Calculated properties

Al5FePdSr (space group Imm2); r²SCAN; net magnetic moment μ: 0.28 Bohr magnetons per atom
PtCuMnMg (space group F-43m); HSE06 (remark: not the ground state); net magnetic moment μ: 1.15 Bohr magnetons per atom
CrSbF6 (space group R-3); r²SCAN; net magnetic moment μ: 0.38 Bohr magnetons per atom
Al2CoFe (space group I41/amd); BEEF-vdW; net magnetic moment μ: 0.11 Bohr magnetons per atom